Computed values

- silicon (111) terminated atop every surface silicon atom by hydrogen, with 7.8 hydrogen per nm² exchanged for bromine, one impact of a neutral 25 eV Ar atom, incident along the normal, aimed at a point 0.1 Å from the highest Si atom, on a line that passes 0.10 Å from Br 2.2 Å above the top and 0.10 Å from Si at the top, slab at 0 K, depths below the host's highest atom, negative above it: r²SCAN molecular dynamics (remark: one trajectory, not a mean) projectile nearest-neighbour distance after 1.2 fs 3.87 Å, projectile nearest-neighbour distance after 7.1 fs 3.22 Å, projectile nearest-neighbour distance after 13 fs 2.57 Å, projectile nearest-neighbour distance after 19.2 fs 1.95 Å, projectile nearest-neighbour distance after 26.8 fs 1.56 Å, projectile nearest-neighbour distance after 33.9 fs 1.99 Å